Crystal	Space group	Case	Method	Remark	Top optical phonon [cm-1]
NaSr2CsCl6	R3	-	PET-OMAD-S (machine-learned potential)	without LO-TO splitting	238
Mg2Hg2Se3Te	R3m	-2% (11-20) biaxial strain	MACE-MPA-0 (machine-learned potential)	without LO-TO splitting	294
In2GeTe	I-42d	-	PET-MAD-S 1.6 (machine-learned potential)	without LO-TO splitting	242
CsAlBiH	P3m1	-	r²SCAN	without LO-TO splitting	1641
Zr5Mo2	I4/mmm	-	r²SCAN	without LO-TO splitting	207
Cd2ZnSeTe2	I-4m2	-	Stillinger-Weber (force field)	without LO-TO splitting	266
Ag2InAlS2Se2	P1	-	r²SCAN	without LO-TO splitting	421
Zr2AuCu	I4/mmm	-	GGA-PBEsol	without LO-TO splitting	219
MgHfN2	P3m1	-	r²SCAN	without LO-TO splitting	692
Ir2NiAgAl4	Cmmm	-	HSE	without LO-TO splitting	407
In6WO12	R-3	-	GGA-PBEsol	without LO-TO splitting	800
CsLuS2	P63/mmc	-	GGA-PBEsol	without LO-TO splitting	284
Zn4SeS2Te	Cm	+2.4% uniaxial strain along [100]	HSE	without LO-TO splitting	286
Te3SeO8	C2	-	HSEsol	without LO-TO splitting	854
Zn2Y2Cu2As3P	Cm	-2% (001) biaxial strain	GGA-PBEsol	without LO-TO splitting	298
Ti3Sn	Pm-3m	[111] axis strained uniaxially by -0.5%	HSEsol	without LO-TO splitting	267